DFT results

Compound	Theory	Remark	Longest Ru-Cl bond length within the adsorbate [Å]
Ru(C2H4)Cl3* on Ru(0001)	rev-vdW-DF2	some starts fell apart, so it may be short-lived	2.63